Q: What does vdW-DF-C09 give for Sn incorporated on the In sublattice in SrInB<sub>2</sub>O<sub>6</sub> [R-3] (1/4 substitution)?
A: The density of states within about 0.4 eV of the Fermi energy is 0.444 states/eV per atom.

Task: estimate the DFT (r2SCAN) result for Sn incorporated on the Sb sublattice (7-fold site) in RbSb [P2<sub>1</sub>2<sub>1</sub>2<sub>1</sub>] (1/16 substitution).
Answer: cell spin magnetic moment 1 Bohr magnetons and largest on-site spin moment 0.254 Bohr magnetons

Q: What does BEEF-vdW give for the (100) facet of Sr<sub>2</sub>Ti<sub>2</sub>Bi<sub>2</sub>OF<sub>2</sub> [I4/mmm] (4.1 Å thick film)?
A: The electron affinity (EA) is 3.53 eV.

Task: estimate the hybrid DFT (HSE06) result for a neutral Mo-on-Ti antisite in TiMo<sub>7</sub> [P4/mmm] (Ti-rich case, periodic cell with 32 atoms) (remark: doubtful: it includes the strain energy of another functional's geometry).
Answer: E<sub>form</sub> 0.58 eV

Task: estimate the hybrid DFT (HSE06) result for a neutral Cu-on-In antisite in CuIn<sub>4</sub>AlO<sub>8</sub> [F-43m] (supercell size: 28 atoms, reference: pure elements) (remark: doubtful: it includes the strain energy of another functional's geometry).
Answer: E<sub>form</sub> 1.55 eV

Task: estimate the PET-OMat-S (machine-learned potential) result for NiAu<sub>2</sub>Zn [P4mm].
Answer: second-order elastic constant C<sub>44</sub> 47.22 GPa, ν<sub>H</sub> 0.418, longitudinal wave speed c<sub>L</sub> in a polycrystal 3.411 km s⁻¹, isotropic aggregate V<sub>S</sub> 1.282 km s⁻¹ and Debye temperature from elastic constants 175.3 K

Task: estimate the MS1 result for MgAu6 [P4/mmm].
Answer: density of states within about 0.4 eV of the Fermi energy 0.279 states/eV per atom

Q: What does DFT (r2SCAN) give for the (110) facet of NbRu<sub>5</sub>Si<sub>4</sub> [P4/mmm] (8.2 Å thick film)?
A: The WF is 4.79 eV.

Task: estimate the mTASK result for a sheet of Hf3ZrS2Se6 [Pm] (1 layer) (remark: doubtful).
Answer: effective mass of electrons 0.44 m₀

Q: What does DFT (r2SCAN) give for MnPt<sub>2</sub>Ni<sub>4</sub> [P-1]?
A: The net spin moment is 1.08 μB per atom.

Task: estimate the DFT-LDA result for Y2Ir3Rh [R-3m].
Answer: density of states within about 0.4 eV of the Fermi energy 0.752 states/eV per atom

Q: What does r2SCAN+D3(BJ) give for P incorporated on the Te sublattice (6-fold site) in a sheet of As<sub>4</sub>S<sub>3</sub>Te<sub>3</sub> (1/6 substitution) (remark: doubtful)?
A: The WF is 6.01 eV.

Q: What does DFT (PBEsol) give for the (010) facet of TiW<sub>2</sub>AgAl<sub>5</sub> [Fmm2] (20.2 Å thick film)?
A: The density of states within about 0.2 eV of the Fermi energy is 0.712 states/eV per atom.

Q: What does DFT (PBEsol) give for a neutral Si vacancy in willemite-II Si3N4 [I-43d] (28-atom cell, N-rich)?
A: The E<sub>form</sub> is 8.19 eV.

Task: estimate the MS0 result for an isolated sheet of ZrSnSSe<sub>3</sub> [Pm] (2-layer-thick film) (remark: doubtful).
Answer: ionisation energy 6.21 eV

Q: What does HISS give for the (110) facet of BaNb<sub>2</sub>O<sub>6</sub> [C2/m] (10.8 Å thick film)?
A: The electron affinity (EA) is 2.11 eV.

Task: estimate the DFT (PBEsol) result for Zr<sub>4</sub>FeCu<sub>3</sub> [P4/mmm].
Answer: isotropic aggregate V<sub>S</sub> 2.007 km s⁻¹ and Debye temperature from elastic constants 265.7 K

Q: What does DFT (r2SCAN) give for Sb substituting for Se in Rb2CdSe2O6 [R-3m] (1 in 6)?
A: The cell spin magnetic moment is 1 Bohr magnetons and the largest on-site spin moment is 0.181 Bohr magnetons.

Q: What does DFT (r2SCAN) give for Sc<sub>2</sub>Al<sub>3</sub>SiGe [Cm]?
A: The volumetric mass density is 3.733 g cm⁻³, the average distance from each atom to its closest neighbor is 2.574 angstrom, the unit cell dimension a is 9.691 angstrom, the lattice constant b is 3.925 angstrom, the unit-cell parameter c is 6.427 angstrom and the angle between the a and c axes of the conventional cell is 98.79 °.

Q: What does PET-OMat-S (machine-learned potential) give for the (001) facet of V<sub>4</sub>SbSe<sub>8</sub> [F-43m] (10.2 Å thick film)?
A: The surface energy γ is 0.11 J/m^2.

Task: estimate the DFT (r2SCAN) result for Al<sub>4</sub>N<sub>2</sub>PAs [R3m].
Answer: unit cell dimension a 3.487 angstrom and unit-cell parameter c 35.21 angstrom

Q: What does HISS give for the neutral Ba vacancy in Ba<sub>2</sub>Pt<sub>6</sub>GaGe [R-3m] (30-atom supercell)?
A: The density of states within about 0.4 eV of the Fermi energy is 0.267 states/eV per atom.

Task: estimate the hybrid DFT (HSE06) result for CsKSiH<sub>6</sub> [F-43m].
Answer: E<sub>f</sub> -0.20 eV per atom

Q: What does hybrid DFT (HSE06) give for S incorporated on the N sublattice (site 3 of 6) in Zr<sub>2</sub>TiNb<sub>3</sub>N<sub>6</sub> [P3m1] (1/24 substitution) (remark: doubtful: it includes the strain energy of another functional's geometry)?
A: The substitutional energy is 2.94 eV.